First-principles data

## gas-phase reaction Ge(CF3)Cl3 → Ge(CF3)Cl2 + Cl
a collision-limit estimate on CCSD(T)//PBE0-D3(BJ) results
remark: not checked against measurements
log10 of the upper limit to the high-pressure-limit rate constant (s⁻¹) at 200 °C: -24.5
log10 of the upper limit to the high-pressure-limit rate constant (s⁻¹) at 300 °C: -17.1
log10 of the upper limit to the high-pressure-limit rate constant (s⁻¹) at 400 °C: -12.0

## the reaction C2H4* → CH2CH* + H* on Si-terminated TaSi2(10-12)
harmonic transition-state theory on RPBE//rev-vdW-DF2 results
200 °C forward rate constant, log10(k/s⁻¹): 6.2
300 °C forward rate constant, log10(k/s⁻¹): 7.5
400 °C forward rate constant, log10(k/s⁻¹): 8.4
log10 of the reverse rate constant in s⁻¹ at 300 °C, per site at unit coverages: 6.2
log₁₀ of the surface reaction probability per collision from the gas phase at 300 °C: -7.0

## gas-phase ion-pair formation e⁻ + AlCpCl → AlCl⁺ + Cp⁻ + e⁻
B2GP-PLYP-D3(BJ)//ωB97X-D3(BJ) results
remark: not checked against measurements
thermodynamic energy threshold E_thr at 0 K: 8.89 eV

## decomposition of SiH2I* into SiH2* and I* over Si/Ti-terminated TiSi2(131) in the C54 phase (lattice constants ordered a < b < c)
harmonic transition-state theory on RPBE//rev-vdW-DF2 results
remark: no saddle was found on the path
log10 of the reverse rate constant in s⁻¹ at 300 °C, per site at unit coverages: 6.3

## gas-phase reaction ZnCl(SH) → ZnCl + SH
a collision-limit estimate on r2SCAN-D4//PBE0-D3(BJ) results
remark: not checked against measurements
log10 of the upper limit to the high-pressure-limit rate constant (s⁻¹) at 200 °C: -20.7
log10 of the upper limit to the high-pressure-limit rate constant (s⁻¹) at 300 °C: -14.1
log10 of the upper limit to the high-pressure-limit rate constant (s⁻¹) at 400 °C: -9.5

## β-Si3N4(0001) with 6.0 OH and 6.0 NH per nm², reaction Ru(tmm)(CO)3 → Ru(tmm)(CO)2* + CO (Ru(tmm)(CO)3 = tricarbonyl(trimethylenemethane)ruthenium), 1.50 nm² cell, gas at 10 Pa
transition-state theory on r2SCAN+rVV10 results
remark: this method missed its lab check on sticking probabilities; the slab has a lower form; with estimated vibrations
Arrhenius activation energy of the reaction from the adsorbed state at 250 °C: 1.78 eV
log10 A (s⁻¹), reaction from the adsorbed state, 250 °C: 13.3
base-10 logarithm of the unimolecular rate constant from the adsorbed state in s⁻¹ at 250 °C: -3.8
log10 of the reverse rate constant in s⁻¹ at 250 °C: 7.9
log10 of the fraction of impinging molecules that react at 250 °C: -15.8

## D022 Al3Hf, r2SCAN structure
HSE06 + Boltzmann transport with a constant relaxation time results
remark: the same calculation in r2SCAN missed its lab check on Hall coefficients for a constant mean free path; a component's sign depends on the scattering that is assumed
ordinary RH (B ∥ a, B → 0, 295 K): -0.551 ×10⁻¹⁰ m³/C
low-field ordinary Hall coefficient RH at 295 K for B ∥ c: 1.07 ×10⁻¹⁰ m³/C
ordinary ⟨RH⟩ (295 K, B → 0, orientation average): -0.011 ×10⁻¹⁰ m³/C

## hydrogenated amorphous silicon carbide (a-SiC:H, 42 at.% H, Si40C44H60 cell), reaction Si-H + H2O → Si-OH + H2 of one molecule with one Si-H bond, at one 1.48 Å bond picked as typical, with the attacked Si bonded to H at 1.48, C at 1.85, C at 1.87 and C at 1.89 Å, and the leaving H to 1 Si
transition-state theory on r2SCAN+rVV10 results
remark: not checked against measurements; the glass is a bond-switching model; no tunnelling or back reaction
log10 prefactor (s⁻¹, incl. ZPE term, 25 °C): 13.0
log10 rate coefficient (s⁻¹, molecule already at the bond, 400 °C): -4.5
reaction rate per bond at 400 °C in equilibrium with a gas reservoir at 1 bar (log10 of the value in s⁻¹): -9.1
log10 prefactor (s⁻¹, incl. ZPE term, 400 °C): 12.2
log10 rate coefficient (s⁻¹, molecule already at the bond, 900 °C): 2.3
reaction rate per bond at 900 °C in equilibrium with a gas reservoir at 1 bar (log10 of the value in s⁻¹): -2.9

## bare monoclinic-phase ZrO2 (-111) substrate, N atom (in C9H24HfN3; bonded to 2 C and Hf) of the adsorbed product of the step Hf(NEtMe)4 → Hf(NEtMe)3* + NEtMe*, coverage 0.75 per nm²
PBEsol ΔSCF on r2SCAN+rVV10 geometries results
remark: its lab check passed, but had no case like this; the product may have lower forms
N 1s binding energy (referenced to the vacuum level of the adsorbate-free surface, calibrated to one measured line): 403.00 eV

## layered hexagonal AlN co-doped with 25 cat% Zn and 25 cat% Ti, held flat, stress-free, one quasi-random Al24Zn12Ti12N48 cell
r2SCAN meta-GGA results
remark: not checked against measurements
total energy difference with respect to the wurtzite phase: 125.3 meV per formula unit

## Zr (P63/mmc), N migration by the interstitial mechanism, in the slowest direction, nearly isotropic
PBEsol + harmonic transition-state theory on rescaled r2SCAN geometries and vibrations results
remark: the same calculation in r2SCAN missed its lab check on diffusivities
log₁₀ D (D in m²/s) at 100 °C: -39.3
log₁₀ D (D in m²/s) at 400 °C: -24.4
log₁₀ D (D in m²/s) at 800 °C: -17.6
Arrhenius activation energy Ea of diffusion at 400 °C: 2.46 eV
log₁₀[D₀/(m² s⁻¹)] at 400 °C: -6.0

## chlorine-terminated Si(111) surface, reaction SiH2(g) + Cl* → SiH2Cl* (insertion in a surface bond) at a surface Si atom, 1.15 nm² cell
rev-vdW-DF2//r2SCAN+rVV10 results
remark: not checked against measurements; a structure isn't fully relaxed; other bonds change too; the saddle covers only part of the step; the saddle may be that of another motion
ETS relative to separated reactants: -0.18 eV